Computed values

Q: What does r2SCAN give for LuYSc2O6 (P4/mmm, tetragonal)?
A: The volume per atom is 12.6 Å^3/atom.

Q: What does PBEsol give for TaSbO5 (I4mm) (at 9 GPa)?
A: The volume per atom is 17.3 Å^3/atom.